According to G0W0@r²SCAN, HgCd2Te3 (#9) (start: r²SCAN) has a min. E_g^dir (G0W0, r2SCAN start) of 1.05 eV and a lowest direct bandgap relative to the fundamental bandgap (one-shot GW from r2SCAN) of 0.00 eV.

According to r²SCAN+rVV10, ordered Mg0.5Hg0.5Te (#160) has a V/N of 34.0 Å³/atom.

According to r²SCAN+rVV10, Ga3Re(NO2)4(NO3)16 (P1) has an enthalpy of formation of -0.43 eV per atom.

At the r²SCAN+rVV10 level, KBiP2S6 (#4) shows a density of 3.49 g/cm^3, a signed distance to the hull of all other phases (positive above) of -24 meV/atom and an atomisation energy per atom of 3.54 eV per atom.

According to PBEsol, Zr4Rh2N (#227) has a density of 8.38 g/cm^3, a signed distance to the hull of all other phases (positive above) of -3 meV/atom and a DOS(E_F) of 0.92 per eV per atom.

According to r²SCAN, the TiV2B4 (1 1 0) surface (#71) has an E_surf of 3.43 J/m^2.

According to band alignment in G0W0 (on r²SCAN's bands), the (110) surface of Ba5SiO4Br6 (C2/c) has an ionisation potential of the most stable crystal face from one-shot GW of 7.76 eV and an EA (G0W0, most stable surface) of 0.75 eV.

According to HSE06, Ba3Zn3(TeO6)(PO4)2 (#150) has a calculated direct band gap of 5.13 eV.